{"formula": "Cu₂SrZn₅", "sg": "Immm", "xc": "DFT-r2SCAN", "plasma energy ħω_p [eV]": 6.02, "Fermi velocity v_F (rms) [×10⁵ m/s]": 7.67, "product of electrical resistivity ρ and carrier mean free path λ [×10⁻¹⁶ Ω m²]": 11.3, "minimum plasma frequency [eV]": 5.50, "largest intraband plasma frequency [eV]": 6.94, "ρλ along the most favorable axis [×10⁻¹⁶ Ω m²]": 8.74}
{"formula": "CaPd₅Zr₄", "sg": "P4/mmm", "xc": "DFT-r2SCAN", "bulk modulus B [GPa]": 107}
{"formula": "As₄Co₆Zr", "sg": "P6̄m2", "xc": "DFT-r2SCAN", "number of electrons in occupied 4d states per Zr atom": 3.1, "Zr 4d-band center vs. E_F (occupied states) [eV]": -3.39, "number of electrons in occupied 3d states per Co atom": 7.9, "Co 3d-band center vs. E_F (occupied states) [eV]": -2.27, "number of electrons in occupied 4s states per As atom": 1.6, "As 4s-band center vs. E_F (occupied states) [eV]": -12.83}
{"formula": "Hf2Pd9Sn", "sg": "P4/mmm", "xc": "DFT-r2SCAN", "ε_2 at 3 eV excluding the intraband (Drude) term": 18, "ε_2 at 5 eV excluding the intraband (Drude) term": 8.0}
{"formula": "H₃IrLu", "sg": "Cmcm", "xc": "DFT-r2SCAN", "volume-normalized absorption cross section of a small nanosphere in water (400–700 nm) [μm²/μm³]": 17, "volume-normalized absorption cross section of a small nanosphere in water (700–1350 nm) [μm²/μm³]": 1.2}
{"formula": "CoLaN₄Zr₂", "sg": "Cmcm", "xc": "DFT-r2SCAN", "average La Bader charge [e]": 1.80, "average Co Bader charge [e]": 0.71, "average Zr Bader charge [e]": 2.22, "average N Bader charge [e]": -1.74}
{"formula": "SbSe₂TeY₄", "sg": "P2/m", "xc": "r²SCAN+rVV10", "ε_2 at 0.5 eV excluding the intraband (Drude) term": 46, "ε_2 at 0.75 eV excluding the intraband (Drude) term": 14, "ε_2 at 1 eV excluding the intraband (Drude) term": 24, "ε_2 at 1.25 eV excluding the intraband (Drude) term": 11, "ε_2 at 1.5 eV excluding the intraband (Drude) term": 6.3, "ε_2 at 2 eV excluding the intraband (Drude) term": 4.6}
{"formula": "Y6PTe3S2", "sg": "C2/m", "xc": "r²SCAN+rVV10", "minimum yttrium–phosphorus bond distance d_min [Å]": 2.73, "minimum yttrium–sulfur bond distance d_min [Å]": 2.77, "minimum yttrium–tellurium bond distance d_min [Å]": 3.11}
{"formula": "Al₂Ir₃Mg", "sg": "P4/mmm", "xc": "DFT-r2SCAN", "reflectivity at 450 nm [%]": 44, "reflectivity at 550 nm [%]": 45, "reflectivity at 633 nm [%]": 44, "reflectivity at 650 nm [%]": 44}
{"formula": "AlAs₃Pt₇Sr₂", "sg": "I4̄m2", "xc": "DFT-r2SCAN", "volume-normalized absorption cross section of a small nanosphere in water (400–700 nm) [μm²/μm³]": 19, "volume-normalized absorption cross section of a small nanosphere in water (700–1350 nm) [μm²/μm³]": 5.1}
{"formula": "AgCuSn₄", "sg": "C2/c", "xc": "DFT-r2SCAN", "ε_2 at 0.5 eV excluding the intraband (Drude) term": 144, "ε_2 at 0.75 eV excluding the intraband (Drude) term": 102, "ε_2 at 1 eV excluding the intraband (Drude) term": 72, "ε_2 at 1.25 eV excluding the intraband (Drude) term": 55, "ε_2 at 1.5 eV excluding the intraband (Drude) term": 42, "ε_2 at 2 eV excluding the intraband (Drude) term": 26}
{"formula": "LiMoS₂", "sg": "P1̄", "xc": "r²SCAN shifted to the HSE06 gap", "refractive index for 589 nm light polarised at an angle of 7° to the a-axis": 3.17, "refractive index at 589 nm nearly normal to the ab plane": 4.37, "refractive index for 589 nm light polarised at an angle of 6° to the b-axis": 5.63}